Simulation summary

Q: What does r2SCAN give for H at an interstitial site in amorphous Ga-Zn oxide (Ga:Zn = 5:1 at. ratio) (charge -1, with H bonded to Ga at 1.55 Å, and 2.67 Å from the nearest O) (remark: a learned potential made the glass; this method's wavenumbers just missed their lab check)?
A: The highest harmonic wavenumber of H is 1938 1/cm and the Bader charge of H is -0.40 e.

Q: What does r2SCAN+rVV10 with PBEsol's Born charges and ε∞ give for rutile TiO2 codoped with 4 Ga_Ti and 4 Sb_Ti per 8 f.u. (lowest arrangement found, stress-free, space group P-421m, the ideal rutile cell's axes a ≤ b, single domain at 0 K and fixed strain) (remark: this method missed its lab check; undoped rutile TiO2 comes out much too soft)?
A: The Tr(ε_static)/3 is 12.1, the static εr (E ∥ a) is 12.9, the static dielectric tensor component εbb is 12.9 and the static permittivity parallel to the c axis is 10.5.

Task: estimate the r2SCAN-D4//ωB97X-D3(BJ) result for the gas-phase dissociative electron attachment e⁻ + SiCpCl2 → SiCl2⁻ + Cp (remark: not checked against measurements).
Answer: thermodynamic threshold (T = 0 K) 0.05 eV

Task: estimate the RPBE on rescaled rev-vdW-DF2 geometries result for Si-terminated PtSi(011) with one Pt atom 1.0 Å below the surface replaced by Hf (axes b < a < c) (remark: the same calculation in rev-vdW-DF2 missed its lab check on pure metals).
Answer: formation energy of substitutional Hf on the Pt site (referenced to the elemental solids) 0.88 eV and energy change on moving the impurity to this site from an equivalent site 4.0 Å below the surface 0.11 eV

Task: estimate the HSE06 result for interstitial N in monoclinic HfO2 in P21/c (net spin 0 μB at charge +1 and 1 μB at charge 0, in a metastable form at charge 0) (remark: depends on the cell's size; the host also self-traps holes; such values missed their lab check).
Answer: luminescence band width at 0 K for capture of a hole by the defect with charge 0 0.54 eV

Task: estimate the r2SCAN ΔSCF on r2SCAN+rVV10 geometries result for an N atom (in C8H14HfNO; bonded to 2 C and Hf) of the adsorbed product of the step O-Hf(C5H5)(NMe2)2* + MeOH → O-Hf(C5H5)(NMe2)(OMe)* + HNMe2 (earlier: HfCp(NMe2)3 binds at O-H and loses NMe2 as HNMe2) on α-cristobalite SiO2(101) slab with single (Q3) silanols at a coverage of 4.9 nm⁻² (coverage 0.61 per nm²) (remark: its lab check passed, but had no case like this; the product may have lower forms).
Answer: binding energy Eb of the nitrogen 1s level with respect to the vacuum level of the surface without adsorbates (calibrated to one measured line) 403.20 eV

Q: What does r2SCAN ΔSCF on HSE06 geometries give for a Si atom (bonded to 2 O at 1.64 Å and 2 Si at 2.34 Å; 1.5 Å into the Si from the interface) in a stack of SiO2 on Si(110) (model 2) (remark: atoms' shifts narrowly missed their lab check; one small model of the interface; the frozen core made Si's shifts 12% too large in test molecules)?
A: The Si 2p chemical shift from the average binding energy in the bulk-like region of the elemental Si is 1.74 eV.

Task: estimate the ωB97M-V//ωB97X-D3(BJ) result for the gas-phase dissociation Si(tBu)Cl3⁺ → SiCl3 + tBu⁺ (remark: not checked against measurements).
Answer: dissociation energy (T = 0 K) 0.90 eV